Compound	Symmetry	Case	Functional	Remark	Highest zone-center phonon frequency [cm⁻¹]
LiRhIn₂	Fm3̄m	-	r²SCAN	without LO-TO splitting	335
CdHg2ZnTeS3	Amm2	+2.25% shear strain between [010] and [001]	GAM	without LO-TO splitting	258
MgTe	R3m	+0.5% (0001) biaxial strain	PBEsol	without LO-TO splitting	267
NiW₃B₄	Cm	+5.4% shear, axes [100] and [010]	HSE06	without LO-TO splitting	794